DFT results

We ran optB86b-vdW on 1L-MoS2 on polar 1L α-In2Se3 (√7×√7 on 2×2 cells, rotated by 19°, the polar layer strained to fit, the polar layer's dipole towards MoS2, which lies on its fourfold side) (remark: not checked against measurements) and found that its conduction band offset (MoS2's edge minus the polar layer's) is 0.370 eV and its conduction band edge of MoS2 relative to the vacuum below the polar layer is -5.422 eV.
We ran HISS on P substituting for N in beta-silicon nitride (3-fold Si-coordinated N site, mean distance 1.74 Å, total magnetic moment 1 μB for q = -1 and 0 μB for q = -2, metastable configuration for q = -2) (remark: one charge is never the lowest (negative U)) and found that its mass-weighted displacement ΔQ between the charge states (-1/-2) is 2.39 amu^½ Å and its largest displacement of an atom between the charge states (-1/-2) is 0.24 Å.
We ran r2SCAN+rVV10 on the band of the bend of OH bonded to two Hf (mixed with the W-O stretch of O bonded to W; the highest in wavenumber of 4 such; one mode per cell) at the reacting site after the step O-H* + WF6 → O-WF5* + HF on hydroxylated monoclinic HfO2(-111), with 2.3 terminal OH and 2.3 bridging OH per nm² (1.3 nm² cell) (remark: the product may have lower forms) and found that its share of the named motion in the band is 78 %.
We ran rev-vdW-DF2//r2SCAN+rVV10 on the removal of one surface atom as AlF(g) on initially bare Al(110), after adsorbing 4.4 F per nm² (0.90 nm² cell) (remark: not checked against measurements; a rebuilt layer, which a real surface needn't reach; an upper bound) and found that its removal energy (at the easiest site found, with any ligands taken from the surface) is 2.14 eV.
We ran HSE on Fe on Al's site in MgAl2O4 spinel in Fd-3m (with the pure elements as reservoirs) (remark: a hybrid suits this metal reservoir poorly; not checked against measurements) and found that its formation energy with Fermi level in mid gap is 3.81 eV, its most stable charge with Fermi level in mid gap is 0.00 e, its formation energy with Fermi level at valence band top (charge +2) is 1.84 eV, its formation energy with Fermi level at valence band top (charge +1) is 2.30 eV, its formation energy with Fermi level at valence band top (charge 0) is 3.81 eV and its formation energy with Fermi level at valence band top (charge -1) is 8.10 eV.
We ran HSE06 on r2SCAN+rVV10 geometries on Ti-doped t-Hf0.5Zr0.5O2 (P42/nmc, 6.25% Ti on cation sites) (coherent with the (001) plane of the polar phase at -2% biaxial strain, in its own most stable orientation, one SQS supercell (Hf15Zr15Ti2O64)) (remark: the same calculation in r2SCAN+rVV10 missed its lab check) and found that its energy relative to the polar Pca21 film is 37.6 meV per formula unit.
When gaseous Mo(NtBu)2 (name: bis(tert-butylimido)molybdenum) is calculated with ωB97M-V//ωB97X-D3(BJ) (remark: not checked against measurements; a ground state's spin is unsure), the vertical ionization energy is 6.41 eV, the adiabatic ionization energy is 6.25 eV, the vertical electron affinity is 1.07 eV and the adiabatic electron affinity is 1.40 eV.
When HfI4 adsorbed on a full inhibitor layer of 3-hexyne (bound by hexyne → C6H9* + ½ H2; 3.4 per nm²) on clean (110) facet of W (surface cell area 1.48 nm²) is calculated with r2SCAN+rVV10, the shortest distance from the molecule's I to an inhibitor's H is 3.15 Å, the height of the precursor's Hf above the undisturbed layer's top heavy atom is 3.2 Å and the net Bader charge of the adsorbed molecule is 0.03 e.
When LaPtSi2 in No. 63 (crystal structure from r2SCAN, cell edges c, a, b in order of increasing length) is calculated with r2SCAN + Boltzmann transport with a constant mean free path (remark: this method missed its lab check; so anisotropic that a polycrystal's value can lie far from the mean), the apparent carrier density from the size of the mean Hall coefficient at 295 K is 1.81 ×10²² cm⁻³ and the Hall mobility at 295 K per nm of mean free path is 2.00 cm²/(V s).
When Al migration by the vacancy mechanism in Mo2C in Pbcn (on Mo's site, paired with a vacancy of Mo, axes a < c < b) is calculated with r²SCAN (remark: this method missed its lab check), the activation energy of diffusion at a fixed vacancy concentration is 2.52 eV.
When gaseous CoH⁻ (quartet, anion of: cobalt monohydride) is calculated with ωB97M-V//ωB97X-D3(BJ) (remark: the doublet is spin-contaminated, so the true gap may differ much; a ground state's spin is unsure), the electronic energy of the doublet relative to the quartet is 0.26 eV.
When Au_5 cluster on graphene (lowest in energy among the heaped or upright isomers) is calculated with r2SCAN+rVV10, the shortest Au-Au distance within the cluster is 2.59 Å, the shortest distance to a surface C atom is 2.27 Å, the net Bader charge on the cluster is 0.08 e, the net Hirshfeld spin moment on the cluster is 0.6 μB and the adhesion energy against the free cluster frozen in this shape (positive if bound) is 1.53 eV.
We ran r2SCAN + spin-orbit coupling + Boltzmann transport with a constant mean free path on ZrTi2H4 in No. 227 (r2SCAN-optimized geometry) (remark: the same calculation in r2SCAN missed its lab check; its Fermi surface is small, so slight doping could change this greatly) and found that its apparent carrier density from the size of the mean Hall coefficient at 295 K is 0.0649 ×10²² cm⁻³ and its Hall mobility at 295 K per nm of mean free path is 3.70 cm²/(V s).
We ran ωB97X-D3(BJ) on gaseous LiMe (name: methyllithium) and found that its Li-C distance is 1.964 Å.
We ran ωB97M-V//r2SCAN+rVV10 on the reaction O-SiMe2(NMe2)* + OH → O-SiMe2(NMeCH2)* + H2O (hydrogen abstraction by a radical; following O-H* + SiMe2(NMe2)2 → O-SiMe2(NMe2)* + HNMe2; the grafted Si is bonded to one O of the surface) on α-cristobalite SiO2(101) with 4.9 single silanols per nm² (1.63 nm² cell) (remark: not checked against measurements) and found that its reaction energy (from the separated reactants to the separated products) is -1.03 eV, its reaction energy (from the separated reactants to the adsorbed products, before desorption) is -1.26 eV and its desorption energy of the gaseous product is 0.23 eV.
When La3Sn4 in No. 63 (r²SCAN geometry, a < b < c setting) is calculated with HSE, the ballistic conductance per area (across the (111) plane) is 0.211 ×10¹⁵ S/m².